compound & symmetry & theory & enthalpy of formation [eV/atom] \\
\hline
O6 Sr2 Ti1 Zr1 & P4/mmm & LDA & -3.57 \\